{"compound": "cubic Sc6Mg2N(111)", "space_group": "Fm-3m", "system": "20.9 Å film", "method": "PBEsol", "surface energy γ [J/m2]": 1.26}
{"compound": "hexagonal SnGe", "space_group": "P-6m2", "system": "neutral Ge(Sn) defect (site 1 of 3), 36-atom cell, Ge-rich", "method": "r2SCAN", "defect formation enthalpy ΔHf [eV]": 0.22}
{"compound": "trigonal W3TaS2Se6", "space_group": "P3m1", "system": "neutral V(Se) defect (site 2 of 6), 36-atom cell", "method": "HSE06+D3(BJ)", "remark": "doubtful: the average over energy may be far from the value at the Fermi level itself, and can even change the other way", "density of states within about 0.4 eV of the Fermi energy [states/eV per atom]": 0.151}
{"compound": "Li2AuSn2", "space_group": "I41/amd", "method": "PBEsol", "density of states within about 0.2 eV of the Fermi energy [states/eV per atom]": 0.271}
{"compound": "Co7Ni2", "space_group": "P-31m", "system": "neutral Ni vacancy, 27-atom cell", "method": "r2SCAN", "avg. 1NN radial relaxation around the defect (+ outward, − inward) [Å]": -0.012, "largest host-atom relaxation distance [Å]": 0.020}
{"compound": "orthorhombic Cu3BaO4", "space_group": "Cmmm", "system": "Y(Ba) defect, 1 in 4", "method": "r2SCAN", "remark": "doubtful: the moment doesn't fit the electron count, so bands are partly filled on this k-mesh", "total magnetic moment per cell [μB]": 3.995, "largest on-site spin moment [μB]": 0.557}
{"compound": "monoclinic SnCdAt4", "space_group": "P21/m", "method": "r2SCAN", "effective mass of electrons [m0]": 0.27}
{"compound": "orthorhombic ScSCl", "space_group": "Pmmn", "system": "Zr(Sc) defect, 1 in 8", "method": "MS-B86bl", "remark": "doubtful: it includes the strain energy of another functional's geometry", "substitution energy [eV]": 1.66}
{"compound": "AuBiAs", "space_group": "P213", "system": "(001) surface, 13.1 Å film", "method": "PBEsol", "density of states within about 0.2 eV of the Fermi energy [states/eV per atom]": 0.369}
{"compound": "orthorhombic ZnTi2N", "space_group": "Cmcm", "method": "LDA", "density of states within about 0.2 eV of the Fermi energy [states/eV per atom]": 0.587}
{"compound": "CdCN2", "space_group": "R-3m", "system": "As substituting for N, 1 in 16", "method": "HSE06", "calculated largest energy gap near the Fermi level [eV]": 2.777, "calculated E_LUMO − E_HOMO [eV]": 2.777}
{"compound": "tetragonal Pt3RuZr2Si4", "space_group": "P-4m2", "system": "neutral Ru(Pt) defect (4-fold site), 30-atom cell", "method": "SOGGA11", "density of states within about 0.4 eV of the Fermi energy [states/eV per atom]": 0.490}